First-principles data

When AgCu5 intermetallic (space group P2/m, monoclinic) is calculated with MACE-MPA-0 (machine-learned potential), the bulk modulus is 121 GPa.